First-principles data

formula & space group & method & remark & result \\
\hline
CaCd2As2(10-11) covered by nickel germanide (011) & - & r2SCAN+rVV10 & this method failed a lab check: work of separation & interfacial work of separation 1.12 J m-2 \\
Cmcm NbB(010) on P42/mnm MgF2(100) & - & r2SCAN+rVV10 & this method failed a lab check: work of separation & interfacial work of separation 1.01 J m-2 \\
junction between indium phosphide and In0.375Al0.4375Ga0.1875As on a (001) InP substrate & - & HSE06 + spin-orbit coupling & - & conduction band offset ΔEc (positive if lower in the first layer) 0.158 eV; valence band offset ΔEv (positive if lower in the second layer) -0.266 eV; calculated band gap Eg of the first layer 1.38 eV; calculated band gap Eg of the second layer 1.28 eV \\
Ba2ZrO4(001) covered by HfRu(110) & - & r2SCAN+rVV10 & this method failed a lab check: work of separation & interfacial work of separation 1.21 J m-2 \\
Pnnm CaCl2(010) on Fd-3m Ge(100) & - & r2SCAN+rVV10 with HSE06 band edges & - & valence band offset ΔEv (positive if lower in the substrate) -3.88 eV; conduction band offset ΔEc (positive if lower in the substrate) 2.50 eV \\
manganese(II) fluoride (100) covered by nickel(100) & - & r2SCAN+rVV10 & this method failed a lab check: work of separation & interfacial work of separation 1.08 J m-2 \\
P4/mmm FePt(101) on P63/mmc MoS2(0001) & - & r2SCAN+rVV10 with HSE06 band edges & this method failed a lab check: a barrier's change between two metals on one substrate & φBn 0.540 eV; φBp 0.906 eV \\
actinium oxychloride (001)/cubic strontium zirconate (100) heterojunction & - & r2SCAN+rVV10 with HSE06 band edges & - & valence band offset ΔEv (positive if lower in the substrate) -1.10 eV; conduction band offset ΔEc (positive if lower in the substrate) -0.253 eV \\
BaMg2P2(0001)/nickel bromide (0001) heterojunction & - & r2SCAN+rVV10 with HSE06 band edges & - & valence band offset ΔEv (positive if lower in the substrate) 2.06 eV; conduction band offset ΔEc (positive if lower in the substrate) 0.534 eV \\
Nb2B3(010)/hexagonal cadmium selenide (11-20) Schottky contact & - & r2SCAN+rVV10 with HSE06 band edges & this method failed a lab check: a barrier's change between two metals on one substrate & φBn -0.108 eV; φBp 1.57 eV \\
boron arsenide (110) covered by silver(110) & - & r2SCAN+rVV10 & - & closest atomic contact across the interface 2.32 Å; dipole potential step across the interface -0.819 eV \\
tantalum trialuminide–a-SiO2 interface & - & r2SCAN with HSE06 band edges & a learned potential made the glass; doubtful & φBp 5.34 eV \\
Nb4N5(001) covered by thorium(100) & - & r2SCAN+rVV10 & - & interfacial work of separation 2.83 J m-2; closest atomic contact across the interface 2.44 Å; contact potential difference 0.614 eV \\
bilayer with PtSeS on top of PtSTe & - & r2SCAN+rVV10 with HSE06 band edges & - & conduction band offset ΔEc (positive if lower in the bottom layer) -0.519 eV \\
tetragonal InLaO & P4/nmm & DFT-r2SCAN & - & D_calc 6.25 g cm⁻³; formation energy with respect to competing phases 29 meV atom⁻¹; cohesive energy 5.34 eV atom⁻¹; density of states at the Fermi energy 0.48 per eV per atom \\
Fm-3m LiI(100) on I-4 ZnIn2Te4(001), fit 2 & - & r2SCAN+rVV10 with HSE06 band edges & - & valence band offset ΔEv (positive if lower in the substrate) -1.47 eV; conduction band offset ΔEc (positive if lower in the substrate) 2.05 eV \\